HSEsol gives an Al3V5(100) slab in No. 119 (3.7 Å film) a density of states within about 0.2 eV of the Fermi level of 0.428 states/eV per atom. optB88-vdW gives a MoNb2Ti(110) slab in No. 225 (4.5 Å film) a density of states within about 0.2 eV of the Fermi level of 1.391 states/eV per atom. BEEF-vdW predicts that a NiPtTa4(101) slab in No. 124 (3.9 Å film) has a density of states within about 0.2 eV of the Fermi level of 1.191 states/eV per atom. HSE06 hybrid DFT predicts that a Sn4Pd2La3(010) slab in No. 12 (7.0 Å film) has a density of states within about 0.2 eV of the Fermi level of 0.717 states/eV per atom. HSE06 hybrid DFT predicts that a PtRu6Ta5(001) slab in No. 71 (19.0 Å film) has a density of states within about 0.2 eV of the Fermi level of 0.423 states/eV per atom. vdW-DF-C09 gives an Ag5Pt6(100) slab in No. 12 (14.7 Å film) a density of states within about 0.2 eV of the Fermi level of 0.826 states/eV per atom. HSE06 hybrid DFT predicts that a (010)-cut slab of AlAg5La6 (about 8 Å thick ({110} on the underlying cubic axes), with Zn for the outermost Ag) (remark: doubtful) has a density of states within about 0.2 eV of the Fermi level of 0.727 states/eV per atom. BEEF-vdW predicts that a Sn5Mg(10-10) slab in No. 189 (19.7 Å film) has a density of states within about 0.2 eV of the Fermi level of 0.524 states/eV per atom.